Calculated properties

Compound & Case & Method & Remark & Lower limit of log10 of the uptake rate on Si3N4 over that on SiO2 (250 °C) & Lower limit of log10 of the uptake rate on Si3N4 over that on SiO2 (350 °C) & Upper limit of log10 of the uptake rate on Si3N4 over that on SiO2 (250 °C) & Upper limit of log10 of the uptake rate on Si3N4 over that on SiO2 (350 °C) \\
\hline
amorphous Si3N4 with 4.3 NH2/nm² and 4.3 NH/nm² vs amorphous SiO2 with 4.1 OH/nm² & initial uptake of tricarbonyl(trimethylenemethane)ruthenium after the inhibitor acetylacetone (enol) (100 Pa; a layer with a one-molecule gap in each cell wherever it stays), 10 Pa precursor partial pressure & transition-state theory on optB88-vdW//r2SCAN+rVV10 (no better than guessing on published processes) & r2SCAN+rVV10 missed its lab check on sticking probabilities; first steps on ideal surfaces, not a film's selectivity; one patch of a glass that a learned potential made; the limits are for a further step that takes 1 s or no time; the reference surface relaxed to a lower form; the slab has a lower form; this approach missed its lab check on selectivity & -9.4 & -7.6 & -7.2 & -3.7 \\